First-principles data

CuAg$_8$Ga$_2$ (space group #12) was studied in r2SCAN, where its CIELAB lightness L* equals 89, its CIELAB a* equals 1, its CIELAB b* (+ yellow, − blue) equals 4 and its chroma C* equals 4.
LaScAu (space group #129) was studied in r2SCAN, where its CIELAB lightness L* equals 81, its CIELAB a* equals -5, its CIELAB b* (+ yellow, − blue) equals 10 and its chroma C* equals 11.
MgPd$_2$Ag (space group #123) was studied in r2SCAN, where its CIELAB lightness L* equals 81, its CIELAB a* equals -1, its CIELAB b* (+ yellow, − blue) equals 3 and its chroma C* equals 3.
TiNbGaN (space group #187) was studied in r2SCAN, where its CIELAB lightness L* equals 79, its CIELAB a* equals -6, its CIELAB b* (+ yellow, − blue) equals 0.00 and its chroma C* equals 6.
Within r2SCAN+rVV10, Y$_6$Te$_2$Se (space group #12) is found to have a CIELAB lightness L* of 74, a CIELAB a* of -1, a CIELAB b* (+ yellow, − blue) of 9 and a chroma C* of 9.
Within r2SCAN, MgMo$_4$Ir$_5$ (space group #123) is found to have a CIELAB lightness L* of 83, a CIELAB a* of -1, a CIELAB b* (+ yellow, − blue) of 1 and a chroma C* of 1.
FePdPtAu (space group #99) was studied in r2SCAN, where its CIELAB lightness L* equals 82, its CIELAB a* equals 1, its CIELAB b* (+ yellow, − blue) equals 0.00 and its chroma C* equals 1.
PtSi (space group Cmcm) was studied in r2SCAN, where its CIELAB lightness L* equals 73, its CIELAB a* equals 0.00, its CIELAB b* (+ yellow, − blue) equals -4 and its chroma C* equals 4.
Ag$_5$Au$_2$Ge (space group #55) was studied in r2SCAN, where its CIELAB lightness L* equals 89, its CIELAB a* equals -1, its CIELAB b* (+ yellow, − blue) equals 5 and its chroma C* equals 5.
TiRhIrGe (space group #119) was studied in r2SCAN, where its CIELAB lightness L* equals 78, its CIELAB a* equals 2, its CIELAB b* (+ yellow, − blue) equals -1 and its chroma C* equals 2.
AgGa$_5$ (space group #123) was studied in r2SCAN, where its CIELAB lightness L* equals 96, its CIELAB a* equals 0.00, its CIELAB b* (+ yellow, − blue) equals -1 and its chroma C* equals 1.
Sc$_2$Hf$_2$N$_3$ (space group #12) was studied in r2SCAN, where its CIELAB lightness L* equals 78, its CIELAB a* equals -3, its CIELAB b* (+ yellow, − blue) equals 4 and its chroma C* equals 5.
Within r2SCAN, ZrRuAu$_2$ (space group #123) is found to have a CIELAB lightness L* of 85, a CIELAB a* of -1, a CIELAB b* (+ yellow, − blue) of -3 and a chroma C* of 3.
Within r2SCAN+rVV10, Ta$_2$NiTeSe$_4$ (space group #63) is found to have a CIELAB lightness L* of 68, a CIELAB a* of -5, a CIELAB b* (+ yellow, − blue) of 3 and a chroma C* of 6.
Within r2SCAN, Sr$_2$Au$_4$InGe$_3$ (space group #115) is found to have a CIELAB lightness L* of 76, a CIELAB a* of 1, a CIELAB b* (+ yellow, − blue) of 3 and a chroma C* of 3.
LaHfPd$_2$ (space group #166) was studied in r2SCAN, where its CIELAB lightness L* equals 77, its CIELAB a* equals 3, its CIELAB b* (+ yellow, − blue) equals 9 and its chroma C* equals 10.
Within r2SCAN, NiRh$_2$In$_3$ (space group #164) is found to have a CIELAB lightness L* of 72, a CIELAB a* of 4, a CIELAB b* (+ yellow, − blue) of 4 and a chroma C* of 6.
Within r2SCAN, Lu$_3$TlC (space group #221) is found to have a CIELAB lightness L* of 73, a CIELAB a* of 2, a CIELAB b* (+ yellow, − blue) of 4 and a chroma C* of 4.
Ti$_2$IrPd$_5$ (space group #55) was studied in r2SCAN, where its CIELAB lightness L* equals 84, its CIELAB a* equals 0.00, its CIELAB b* (+ yellow, − blue) equals 2 and its chroma C* equals 2.
HfTaAs (space group #62) was studied in r2SCAN, where its CIELAB lightness L* equals 78, its CIELAB a* equals -1, its CIELAB b* (+ yellow, − blue) equals 3 and its chroma C* equals 3.
Within r2SCAN, Sc$_2$MgIn$_5$ (space group #38) is found to have a CIELAB lightness L* of 84, a CIELAB a* of 0.00, a CIELAB b* (+ yellow, − blue) of 6 and a chroma C* of 6.
Sc$_{10}$Si$_3$As$_3$ (space group #189) was studied in r2SCAN, where its CIELAB lightness L* equals 72, its CIELAB a* equals 1, its CIELAB b* (+ yellow, − blue) equals 1 and its chroma C* equals 1.
Within r2SCAN, Sc$_3$PtGe$_3$ (space group #12) is found to have a CIELAB lightness L* of 73, a CIELAB a* of 1, a CIELAB b* (+ yellow, − blue) of -2 and a chroma C* of 2.
Within r2SCAN, Mg2Ga2Sn (space group P4/mbm) is found to have a CIELAB lightness L* of 95, a CIELAB a* of 1, a CIELAB b* (+ yellow, − blue) of 3 and a chroma C* of 3.